Computed values

Q: What does rVV10 give for a freestanding sheet of ScTeI [#59] (number of layers: 1)?
A: The EA is 4.54 eV.

Q: What does HISS give for the (10-10) facet of RhRu [#164] (film thickness 9.3 Å)?
A: The calculated bandgap energy is 0.00 eV.

Q: What does DFT (PBEsol) give for IrAsTe [Pca21]?
A: The CBM effective mass is 0.65 m0.

Q: What does TPSS give for a sheet of SnTeS4 [Pmn21] (4 layers)?
A: The EA is 5.08 eV.

Task: estimate the r2SCAN meta-GGA result for the (010) facet of Nd2LiO3H [#71] (film thickness 3.6 Å).
Answer: largest atomic spin magnetic moment 2.879 μB

Q: What does r²SCAN+rVV10 give for InMnTi2 [#123]?
A: The density of states within about 0.2 eV of the Fermi energy is 0.405 states/eV per atom and the average band velocity magnitude at EF is 2.606 10⁵ m/s.

Q: What does DFT (PBEsol) give for the (11-20) facet of ZrScP2 [#166] (film thickness 9.2 Å)?
A: The calculated bandgap energy is 0.00 eV.

Q: What does r2SCAN meta-GGA give for the (11-20) facet of AlZnPdBa [#160] (film thickness 10.9 Å)?
A: The density of states within about 0.2 eV of the Fermi energy is 0.624 states/eV per atom.

Q: What does MACE-MPA-0 (machine-learned potential) give for Al4Co8Nb3Ti [#221]?
A: The shear sound speed (polycrystalline) is 3.158 km s⁻¹ and the elastic Debye temperature θD is 451.0 K.

Q: What does r²SCAN+D3(BJ)-ATM give for the (10-10) facet of Ti6N2O [#162] (film thickness 17.8 Å)?
A: The density of states within about 0.2 eV of the Fermi energy is 0.650 states/eV per atom.

Task: estimate the HSE06 hybrid DFT result for the (11-20) facet of ZrHfO [#156] (film thickness 8.1 Å).
Answer: work function Φ 2.90 eV

Q: What does DFT (PBEsol) give for neutral V_Mg (site 1 of 2) in MgCO3 [#150] (supercell size: 45 atoms, reference: pure elements)?
A: The formation enthalpy is 8.78 eV.

Task: estimate the DFT (PBEsol) result for a neutral Sc vacancy (next to 12 Fe and 4 Sc) in MgSc3Fe8 [R3m] (36-atom cell, from the pure elements).
Answer: formation enthalpy 3.81 eV

Q: What does DFT (PBEsol) give for neutral Se_Te (site 1 of 3) in Hg6SSe2Te3 [#1] (36 atoms per supercell)?
A: The calculated highest occupied to lowest unoccupied eigenvalue gap is 0.000 eV.

Q: What does MS-PBEl give for Ge7SbSi16 [#12] (small pair separation) (remark: doubtful: it includes the strain energy of another functional's geometry)?
A: The pair association energy (negative favors association) is 0.101 eV.

Task: estimate the vdW-DF result for P_N in PtRhSr2N [#123] (site fraction 1/6).
Answer: density of states within about 0.4 eV of the Fermi energy 0.398 states/eV per atom

Q: What does r²SCAN+D3(BJ)-ATM give for Re substituting for Mg in orthorhombic MgSiN2 [Pna21] (25% Re) (remark: doubtful: differences from other cells or methods may come from unequal k-meshes, smearings or other settings)?
A: The largest atomic spin magnetic moment is 0.451 μB.

Task: estimate the HSE06 hybrid DFT result for the (100) facet of BiAlSr2O6 [#87] (film thickness 11.1 Å).
Answer: calculated bandgap energy 1.58 eV

Q: What does r2SCAN meta-GGA give for a neutral Mn interstitial in MnAu14Ge [Amm2] (32-atom cell)?
A: The largest host-atom relaxation distance is 2.147 Å.

Q: What does DFT (PBEsol) give for the (11-20) facet of GaTi4C2As [#187] (film thickness 4.6 Å)?
A: The density of states within about 0.2 eV of the Fermi energy is 0.680 states/eV per atom.

Task: estimate the r²SCAN+SOC result for Hf4Cu4Ge2Si2Bi3Sb [Fmm2] (remark: doubtful: it includes the strain energy of another functional's geometry).
Answer: mixing energy relative to Hf2Cu2GeSiSb2 and Hf2Cu2GeSiBi2 in the P-4m2 structure 2.102 meV atom⁻¹

Q: What does r2SCAN meta-GGA give for the (11-20) facet of Ni3Pt2Co2 [#166] (film thickness 5.2 Å)?
A: The average nearest-neighbor distance is 2.406 Å, the film thickness t from the outermost nuclear positions is 4.092 Å and the minimum nearest-neighbour distance is 2.343 Å.

Q: What does r²SCAN+SOC give for neutral V_In in InAu2AgSb2 [#115] (24 atoms per supercell)?
A: The density of states within about 0.4 eV of the Fermi energy is 0.352 states/eV per atom.

Task: estimate the r²SCAN+SOC result for Pd_Au in Al3AuSc2 [#166] (site fraction 1/8).
Answer: density of states within about 0.4 eV of the Fermi energy 0.652 states/eV per atom